Computed values

When an M-phase (P21/c) ZrO₂ (1̄11) film with 6 layers of metal ions and vacuum on both sides (bare slab, 1 Sr_Zr + 1 V_O per 44 Å² cell, Sr in the 2nd cation layer) is calculated with LDA on r2SCAN+rVV10 geometries (remark: not checked against measurements; includes a move of the O vacancy to the surface), the solution energy (taking up rock-salt SrO and giving off monoclinic ZrO2) is 0.510 eV per Sr and the change on doping in the vacuum-level step (face near the dopants minus far face) is -0.58 eV.
We ran r2SCAN+rVV10 on a 6-cation-layer (0001) free-standing slab of La₂O₃ in the hexagonal P-3m1 phase (Miller indices w.r.t. a = 3.9, b = 3.9, c = 6.1 Å, 2 by 2 supercell, clean, 1 V_O and 2 Sr_La per 53 Å², subsurface dopants (cation layer 2)) (remark: not checked against measurements) and found that its solution energy (taking up rock-salt SrO and giving off hexagonal La2O3) is 0.689 eV per Sr and its change on doping in the vacuum-level step (face near the dopants minus far face) is 0.19 eV.
We ran r2SCAN+rVV10 on a freestanding (010)-oriented Hf₀.₅Zr₀.₅O₂ thin film 6 cation layers thick, cut from the ferroelectric orthorhombic Pca2_1 phase (polar axis c, Hf and Zr in alternate planes, 2×1 cell, bare, doped with 1 Sr for Hf and 1 O vacancy per 53 Å² cell, dopants in the second cation layer) (remark: not checked against measurements) and found that its solution energy (taking up rock-salt SrO and giving off monoclinic HfO2) is 0.130 eV per Sr and its change on doping in the vacuum-level step (face near the dopants minus far face) is -0.76 eV.